DFT-r2SCAN gives Bi migration by the vacancy mechanism in MoP in P-6m2 (on P's site, paired with a vacancy of P, rich limits set by the pure elements or spontaneous vacancies, ignoring other compounds) (remark: this method missed its lab check; diffusion in real samples may be far faster) an activation energy of diffusion with equilibrium vacancies (Mo-rich) of 4.24 eV and an activation energy of diffusion with equilibrium vacancies (P-rich) of 5.65 eV.
ωB97X-D3(BJ) predicts that the activated complex in the gas-phase protolytic reaction between RuOClF3 and HCl that yields RuOCl2F2 and HF (on the singlet potential energy surface) has a magnitude of the imaginary frequency of 619 cm-1 and a total Hirshfeld charge on the first reactant's atoms of -0.06 e.
one-shot HSE06 on r2SCAN+rVV10 orbitals and geometries gives a freestanding (001)-oriented antipolar Pbca ZrO2 thin film with a thickness of 6 cation layers (indexed on a 10.1 × 5.3 × 5.1 Å cell, bare, doped with 1 Al for Zr and 1 interstitial H per 53 Å² cell, dopants in the middle layers) (remark: not checked against measurements; includes a lasting rearrangement of the host; the k-mesh can miss a band edge) an ionisation energy (face with the higher vacuum level) of 8.45 eV, an ionisation energy (face with the lower vacuum level) of 7.38 eV, an electron affinity (face with the higher vacuum level) of 3.74 eV, an electron affinity (face with the lower vacuum level) of 2.67 eV and a computed band gap (counting any surface states) of 4.72 eV.
RPBE//r2SCAN+rVV10 gives the reaction NH3(g) → NH2* + H* (dissociative adsorption; NH2 goes to the Ga atom and H to the N atom) at two top atoms that face each other across a trough (bare Ga and bare N) on bare GaN(10-10) surface (surface cell area 1.32 nm²) (remark: r2SCAN+rVV10 missed its lab check on barriers) an activation barrier (from the adsorbed state) of 0.20 eV, a transition-state energy (relative to the separated reactants) of -0.84 eV and a reverse barrier of 0.25 eV.